Computed values

SnAl$_{2}$C (R-3m, no. 166), in the GaAl$_{2}$C lattice by MS2 → theoretical band gap 0.0 eV
Rb$_{3}$K$_{2}$LiSb$_{2}$ (R-3m, no. 166) by PET-OMAD-S (machine-learned potential) → lowest optical phonon at the zone centre (negative if imaginary) 37.50 cm⁻¹
beta-Ge3N4 (P63/m) by HSE06 → volume 12 Å³ per atom
MgZn$_{2}$WN$_{4}$ (I-42m, no. 121) by PBEsol (remark: doubtful) → hole mass (harmonic mean over directions) 0.881 m_e
CaTiPb$_{2}$O$_{6}$ (P4mm, no. 99), -0.75% equibiaxial strain in (001) by r²SCAN → mean electron effective mass 0.40 electron masses
dolomite CaMgC$_{2}$O$_{6}$ by HSE06 (remark: doubtful) → hole mass (harmonic mean over directions) 3.920 m_e
InN by vdW-DF3-opt1 → formation energy -0.1 eV per atom [measured: formation enthalpy -4.2 kcal/mol (298 K)]
CoPtPdNi$_{5}$ (P4/mmm, no. 123) by LDA → density of states within about 0.2 eV of the Fermi level 1.389 states/eV per atom, spin polarisation near the Fermi level -67.25 %, largest spin moment on one atom 1.857 μB
PtAg3 (Pm-3m) by r²SCAN → volume 17 Å³ per atom
Sc$_{2}$Mn$_{4}$SiGeC$_{2}$ (Amm2, no. 38), [100]–[001] shear strain: +2.25% by r²SCAN+rVV10 → net magnetic moment 0.7 μB per atom
Co2NiPt2 (R3m), on the lattice of Co2NiAl2 by HSE06 → net magnetic moment 1.2 μB per atom
KPH (P1, no. 1), uniaxial strain ∥ [100]: +1.5% by r²SCAN → volume 26 Å³ per atom
CoAuAgIn (F-43m, no. 216) by r²SCAN (remark: not the ground state) → formation energy 0.1 eV per atom
Cu$_{2}$Ga$_{2}$Se$_{2}$TeS (P1, no. 1) by r²SCAN → mean electron effective mass 0.10 electron masses
CsRbK$_{4}$Cl$_{6}$ (C2/m, no. 12) by PET-OMat-S (machine-learned potential) → lowest optical phonon at the zone centre (negative if imaginary) 40.77 cm⁻¹
Ni$_{2}$GaSnAl (P2$_{1}$/m, no. 11) by SevenNet-l3i5 (machine-learned potential) → transverse speed of sound in a polycrystal 2.087 km/s, elastic Debye temperature 282.0 K
ScInCS (P2/m), +1.5% uniaxial strain along [001], other dimensions held by HSE06 → density of states within about 0.2 eV of the Fermi level 0.080 states/eV per atom
Sr$_{2}$Zn$_{4}$GeSi$_{3}$ (P-4m2, no. 115), (001) biaxial strain, ε$_{∥}$ = +2%, ε$_{⊥}$ = 0 by rSCAN → density of states within about 0.2 eV of the Fermi level 0.212 states/eV per atom
C$_{6}$H$_{14}$P$_{4}$O$_{4}$Te$_{2}$ (P-1, no. 2), +2.4% equibiaxial strain in (001) by HSE06+D3(BJ) → theoretical smallest direct gap 1.298 eV, hole mass (harmonic mean over directions) 2.253 m_e
Pb$_{2}$HgSnTeSe$_{3}$ (Pm, no. 6) by r²SCAN → theoretical band gap 0.0 eV
U2NiHgSn2 (P-6m2) by SOGGA11 (remark: doubtful) → volume 21 Å³ per atom
VCrPt$_{6}$ (P-6m2, no. 187) by r²SCAN (remark: doubtful: two programs disagree under PBEsol) → mean distance to the nearest neighbour 2.731 Å
C$_{8}$H$_{10}$N$_{2}$O$_{6}$ (P1, no. 1), pressure: 4.5 GPa by MS-B86bl (remark: doubtful) → mean electron effective mass 3.76 electron masses
PuPd$_{2}$Si$_{2}$ (I4/mmm, no. 139), +1.6% equibiaxial strain in (110) by r²SCAN → net magnetic moment 0.0 μB per atom